Calculated properties

Formula  Symmetry  Method  Remark  Result
monoclinic LiNiF₄  C2/m  r²SCAN+U  -  calculated band-gap energy 1.51 eV
10^18.65 cm⁻³ Na-doped SnSe from growth at 300 °C and anion share 1  -  Ours   (r²SCAN)  in holes, at the solubility limit  log₁₀(doping limit/cm⁻³) 19.93
30 nm of Ge with 3.1×10²⁰ cm⁻³ Ga on 1×10¹⁷ cm⁻³ P, after 20 s at 630 °C  -  r²SCAN solubilities by mass action, with pair-diffusion equations  -  active doping level at the surface 30.8 10¹⁹ cm⁻³
orthorhombic CsErSiS₄  P2₁2₁2₁  r²SCAN+rVV10  4f moments left out  magnetic moment per atom 0.00 μB per atom